Compound  Symmetry  Case  Functional  Remark  Result
ordered W<sub>0.5</sub>Mo<sub>0.5</sub>Te<sub>2</sub>  P-6m2, No. 187  -  PBE0  -  calculated smallest valence-to-conduction band gap at the same k-point 2.005 eV
BiSbO<sub>4</sub>  P-4m2, No. 115  external pressure of 15 GPa  LDA  -  average DOS within approximately ±0.2 eV of the Fermi level 0.146 states/eV per atom
Li<sub>3</sub>NaH<sub>8</sub>N<sub>4</sub>  C2, No. 5  external pressure of 4.5 GPa  r2SCAN  -  cell volume per atom 8 Å³ per atom
VMoS2Se2  P-6m2  at 4.5 GPa  r2SCAN+rVV10  -  cell volume per atom 18 Å³ per atom
LiAgLa  P-6m2, No. 187  -  r2SCAN  -  average DOS within approximately ±0.2 eV of the Fermi level 0.850 states/eV per atom; Fermi velocity averaged over the Fermi surface 3.560 10⁵ m/s
LaB<sub>2</sub>  I4/mmm, No. 139  with the lattice vectors of LaC<sub>2</sub>  PBE  -  average DOS within approximately ±0.2 eV of the Fermi level 0.445 states/eV per atom; Fermi velocity averaged over the Fermi surface 6.585 10⁵ m/s
MnTe  Cmc2<sub>1</sub>, No. 36  -  vdW-DF2  doubtful: the k-points may have missed a band edge, or a crossing of bands  electron effective mass m* 1.91 mₑ
HfSi<sub>3</sub>C<sub>2</sub>Ge<sub>2</sub>  P3m1, No. 156  -  rVV10  -  cell volume per atom 16 Å³ per atom
ordered Ge<sub>0.5</sub>Sn<sub>0.5</sub>O<sub>2</sub>  Cmmm, No. 65  -  PBE  -  cell volume per atom 11 Å³ per atom
HfSeTe  -  nanosheet, with the lattice vectors of MoSeTe  r2SCAN  -  average DOS within approximately ±0.2 eV of the Fermi level 0.338 states/eV per atom
W3Ag2  Fmmm  +2.4% biaxial strain in the (100) plane, other dimensions held  PBEsol  -  mean NN distance 2.737 Å; minimum distance from Ag to its nearest neighbors 2.771 Å; longest Ag bond length in the first coordination shell 3.339 Å
PbSiGe<sub>2</sub>  P-4m2, No. 115  -  optB88-vdW  -  E<sub>form</sub> 0.2 eV/atom